Compound; Space group; Case; Functional; Remark; Result; measured
damiaoite (In2Pt); -; interstitial hydrogen; DFT (r2SCAN); -; "binding energy (BE) of one additional H atom -0.54 eV; change in cell volume induced by one extra hydrogen atom 4.3 Å³; change in total magnetization of the cell upon insertion of one H atom 0.00 Bohr magnetons"; -
Cu3Ge2Nb2O12(210) slab; Pn-3; -; r2SCAN+U; may be polar; surface energy σ 1.4 J/m²; -
NiZnO2; R-3m; -; r2SCAN+U; -; compression modulus 202 GPa; -
SrSn2Bi; Cmcm; -; r2SCAN+rVV10; -; heat of formation -0.4 eV/atom; -
ZnFe2(SeO4)4; P-1; -; r2SCAN+U; the magnetic order is undecided; "maximum local magnetic moment 4.05 Bohr magnetons; energy change from FM to the most stable non-FM ordering -1 meV per magnetic atom"; -
MnNi24Zn5O30; C2/m; -; r2SCAN+U; -; average volume per atom 9 Å3/atom; -
La3N4H3; R3m; -; DFT (r2SCAN); -; average volume per atom 15 Å3/atom; -
Zn3Cu2Ni2Ge; Pn-3m; -; r2SCAN+rVV10; -; heat of formation -0.1 eV/atom; -
ZnCd4O5; I4/m; -; r2SCAN+rVV10; -; average volume per atom 12 Å3/atom; -
Sn2In3Cu3Pt2Hf5; R3m; -; hybrid DFT (HSE06); -; "calculated minimum direct band gap 0.71 eV; calculated band gap in the presence of spin-orbit coupling 0.08 eV"; -
Zr2GeSeS4; P21/m; -; hybrid DFT (HSE06); -; calculated electronic band gap 1.1 eV; -
Ta6Ba7O21; R-3m; -; r2SCAN+rVV10; -; heat of formation -3.3 eV/atom; -
PdFe3(110) slab; Fm-3m; -; DFT (r2SCAN); -; vacuum work function 4.7 eV; -
ZnThAsN; R-3m; -; r2SCAN+rVV10; -; heat of formation -1.3 eV/atom; -
LaO4N; Amm2; -; DFT (r2SCAN); -; average volume per atom 13 Å3/atom; -
IrLa2; Pnma; -; revTPSS; -; net magnetic moment μ 0.0 μB/atom; -
Sc2AsP; R-3m; -; DFT (LDA); -; "shear modulus μ 64 GPa; elastic modulus 161 GPa"; -
SnGa3Ag4Sc8; P4/mmm; -; DFT (r2SCAN); -; net magnetic moment μ 0.0 μB/atom; -
HfSn2; P6222; -; DFT (r2SCAN); -; "calculated density 10.34 g/cm³; energy above the lowest-energy combination of other phases -2 meV per atom; cohesive energy (E_coh) 4.56 eV/atom; electronic density of states at the Fermi level N(EF) 0.38 per eV per atom"; -
Hf3AlC2; C2/m; -; DFT (r2SCAN); -; heat of formation -0.9 eV/atom; -
Zr4BaN6; C2/c; -; DFT (r2SCAN); -; compression modulus 138 GPa; -
CdLuAsSe; Pnma; -; r2SCAN+rVV10; -; "calculated density 7.52 g/cm³; energy above the lowest-energy combination of other phases 53 meV per atom; cohesive energy (E_coh) 4.09 eV/atom"; -
NbOBr3; P-42_1m; -; r2SCAN+rVV10; -; heat of formation -1.6 eV/atom; NbOBr3 (phase not stated): formation enthalpy = -178.6 kcal/mol (298 K)
WZnO4; Cmcm; -; r2SCAN+U; -; compression modulus 67 GPa; WZnO4 (wolframite, P2/c): bulk modulus = 145 GPa